Computed values

Compound; System; Functional; Remark; Thermochemical threshold at 0 K [eV]
the gas-phase dissociative ionization e⁻ + VBr4 → VBr3 + Br⁺ + 2 e⁻; -; B2GP-PLYP-D3(BJ)//ωB97X-D3(BJ); "not checked against measurements; an electronic state is unsure"; 14.73
gas-phase dissociative ionization e⁻ + Ru(CO)3(PMe3) → Ru(CO)3 + PMe3⁺ + 2 e⁻; -; ωB97M-V//ωB97X-D3(BJ); not checked against measurements; 9.84
gas-phase dissociative electron attachment e⁻ + ZrCl3(Me-amd) → ZrCl3 + Me-amd⁻; Me-amd: N,N'-dimethylacetamidinato; B2GP-PLYP-D3(BJ)//ωB97X-D3(BJ); not checked against measurements; 3.24
the gas-phase dissociative electron attachment e⁻ + Rh(C4H6) → Rh⁻ + 1,3-C4H6; ligand: butadiene; B2GP-PLYP-D3(BJ)//ωB97X-D3(BJ); "not checked against measurements; an atom's spin-orbit lowering may be too small"; 1.20
the gas-phase dissociative electron attachment e⁻ + ZnEt(OH) → ZnEt + OH⁻; -; B2GP-PLYP-D3(BJ)//ωB97X-D3(BJ); not checked against measurements; 2.56
the gas-phase dissociative ionization e⁻ + Ir(PMe3) → Ir⁺ + PMe3 + 2 e⁻; -; r2SCAN-D4//ωB97X-D3(BJ); "not checked against measurements; a ground state's spin is unsure"; 11.79
the gas-phase dissociative electron attachment e⁻ + MoOCl(OMe) → MoO(OMe)⁻ + Cl; -; PBE0-D3(BJ)//ωB97X-D3(BJ); not checked against measurements; 3.50
gas-phase dissociative ionization e⁻ + CH3CO → CH2=C=O⁺ + H + 2 e⁻; parent molecule: acetyl radical; PBE0-D3(BJ)//ωB97X-D3(BJ); not checked against measurements; 11.31
reaction Si₂HCl₅(g) + e⁻ → SiCl₃⁺(g) + SiHCl₂(g) + 2e⁻; parent molecule: pentachlorodisilane; CCSD(T)//ωB97X-D3(BJ); not checked against measurements; 11.15
the gas-phase ion-pair formation e⁻ + HCS → CH⁺ + S⁻ + e⁻; -; ωB97M-V//ωB97X-D3(BJ); not checked against measurements; 14.57
the gas-phase dissociative ionization e⁻ + FeMe → Fe⁺ + CH3 + 2 e⁻; -; B2GP-PLYP-D3(BJ)//ωB97X-D3(BJ); "not checked against measurements; spin-contaminated; a ground state's spin is unsure"; 9.25
dissociative electron attachment to gas-phase SiI₂ yielding SiI⁻ + I; -; r2SCAN-D4//ωB97X-D3(BJ); not checked against measurements; 1.22
gas-phase dissociative electron attachment e⁻ + MoMeCl → MoMe⁻ + Cl; -; B2GP-PLYP-D3(BJ)//ωB97X-D3(BJ); "not checked against measurements; spin-contaminated"; 3.61
gas-phase dissociative electron attachment e⁻ + GaMe2(hfac) → GaMe2 + hfac⁻; hfac: hexafluoroacetylacetonato; ωB97M-V//ωB97X-D3(BJ); not checked against measurements; 0.88
gas-phase dissociative electron attachment e⁻ + SiCl3(OSiMe3) → SiCl2(OSiMe3)⁻ + Cl; -; ωB97M-V//ωB97X-D3(BJ); not checked against measurements; 2.24
dissociative electron attachment to gas-phase WH₄ yielding WH₃⁻ + H; -; B2GP-PLYP-D3(BJ)//ωB97X-D3(BJ); not checked against measurements; 2.10
gas-phase EI fragmentation pathway SiH₂ + e⁻ → SiH + H⁺ + 2e⁻; -; PBE0-D3(BJ)//ωB97X-D3(BJ); not checked against measurements; 16.72
gas-phase dissociative ionization e⁻ + ReO2Me → Re(O)Me + O⁺ + 2 e⁻; -; CCSD(T)//ωB97X-D3(BJ); "not checked against measurements; some of this molecule's thresholds have a large triples correction"; 20.40
gas-phase dissociative electron attachment e⁻ + ZnMe(nBu) → ZnMe + nBu⁻; -; PBE0-D3(BJ)//ωB97X-D3(BJ); not checked against measurements; 2.96
the gas-phase dissociative electron attachment e⁻ + SnHCl → SnH⁻ + Cl; -; CCSD(T)//ωB97X-D3(BJ); not checked against measurements; 2.63
gas-phase EI fragmentation pathway GaHFCl + e⁻ → GaHCl + F⁺ + 2e⁻; -; B2GP-PLYP-D3(BJ)//ωB97X-D3(BJ); not checked against measurements; 22.82
the gas-phase dissociative electron attachment e⁻ + HfCl3(OAc) → HfCl3⁻ + OAc; -; B2GP-PLYP-D3(BJ)//ωB97X-D3(BJ); not checked against measurements; 4.41
gas-phase dissociative electron attachment e⁻ + TaMeCl3 → TaMeCl2 + Cl⁻; -; CCSD(T)//ωB97X-D3(BJ); "not checked against measurements; a ground state's spin is unsure"; 1.06
polar dissociation of an isolated MoCl₃ molecule to MoCl₂⁺ and Cl⁻ by electron impact; -; ωB97M-V//ωB97X-D3(BJ); not checked against measurements; 9.04
polar dissociation of an isolated Ru(CO)₂(NH₃) molecule to Ru(CO)₂⁻ and NH₃⁺ by electron impact; -; ωB97M-V//ωB97X-D3(BJ); not checked against measurements; 10.31
dissociative attachment process e + ZnCl(OSiH₃) → Cl⁻ + Zn(OSiH₃) in the gas phase; -; CCSD(T)//ωB97X-D3(BJ); not checked against measurements; 1.00
gas-phase dissociative electron attachment e⁻ + GeCl2(OiPr) → GeCl2⁻ + OiPr; -; ωB97M-V//ωB97X-D3(BJ); not checked against measurements; 0.28
the gas-phase dissociative electron attachment e⁻ + IrH2Cl2 → IrHCl2 + H⁻; -; r2SCAN-D4//ωB97X-D3(BJ); not checked against measurements; 2.06
the gas-phase dissociative electron attachment e⁻ + C2H5Cl → CH2ClCH2⁻ (as loosely held pieces) + H; parent molecule: chloroethane; B2GP-PLYP-D3(BJ)//ωB97X-D3(BJ); not checked against measurements; 1.29
the gas-phase dissociative electron attachment e⁻ + Ru(cod)(CO)2 → Ru(cod)(CO)⁻ + CO; cod: 1,5-cyclooctadiene; r2SCAN-D4//ωB97X-D3(BJ); not checked against measurements; 1.07
the gas-phase dissociative ionization e⁻ + AlF2Cl → AlF2 + Cl⁺ + 2 e⁻; -; r2SCAN-D4//ωB97X-D3(BJ); not checked against measurements; 17.93
the gas-phase dissociative ionization e⁻ + SiHClI2 → SiClI2 + H⁺ + 2 e⁻; -; PBE0-D3(BJ)//ωB97X-D3(BJ); not checked against measurements; 17.06